formula	symmetry	case	theory	remark	surface energy σ [J m⁻²]
intermetallic RuCo2Ni2 (100)	C2/m, #12	3.6 Å film	HSE	doubtful: it includes the strain energy of another functional's geometry	2.0
Ba2Cu3Se2O2 (100)	I4/mmm, #139	4.0 Å film	MACE-MPA-0 (machine-learned potential)	-	0.5